DFT results

Task: estimate the r²SCAN result for ZrMoN2 (P-6).
Answer: enthalpy of formation -1.17 eV per atom

Q: What does r²SCAN give for HfPt2Au (P4/mmm) (remark: without LO-TO splitting)?
A: The highest phonon wavenumber at q = 0 (without LO–TO splitting) is 147 cm-1.

Q: What does GGA-PBEsol give for CaPbMo2O8 (I-4)?
A: The mh* (harmonic average over directions) is 1.883 m₀, the arithmetic mean of the Voigt and Reuss shear moduli is 30.72 GPa, the E_VRH is 81.32 GPa, the ω_max(Γ) of the simulation cell is 874.3 cm-1, the energy relative to the composition-weighted average of PbMoO4 and CaMoO4 in their I41/a forms is 9.775 meV atom⁻¹ and the Poisson's ratio from the Hill-averaged bulk and shear moduli is 0.324.

Q: What does PET-OMat-S (machine-learned potential) give for LaAu5Zn (I-4m2)?
A: The bulk modulus B is 104 GPa.

Task: estimate the HSE06 result for 2H-YCuO2 (P6_3/mmc) (+3.6% shear strain between [11-20] and [1-100]).
Answer: computed minimum direct band gap 4.081 eV

Task: estimate the HSE06 result for YGa2Si2 (P-3m1).
Answer: volume 20.2 Å³ per atom

Task: estimate the r²SCAN result for cubic boron arsenide (F-43m).
Answer: computed electronic band gap 1.38 eV
In experiments on it, the band gap is 1.82 eV (zincblende).

Task: estimate the SevenNet-l3i5 (machine-learned potential) result for CuGeAsSe (R3m).
Answer: enthalpy of formation -0.15 eV per atom

Q: What does r²SCAN give for TiSiC2 (P6_3mc) (remark: without LO-TO splitting)?
A: The highest phonon wavenumber at q = 0 (without LO–TO splitting) is 815 cm-1.

Q: What does HSE06 give for NbVN2 (Pmc2_1) (remark: doubtful: it includes the strain energy of another functional's geometry)?
A: The enthalpy of formation is -1.23 eV per atom.

Q: What does r²SCAN give for Ti8ZnPt3 (C2/m)?
A: The volume is 15.9 Å³ per atom.

Q: What does GGA-PBEsol give for SrCaTe2 (R3m)?
A: The volume is 33.8 Å³ per atom.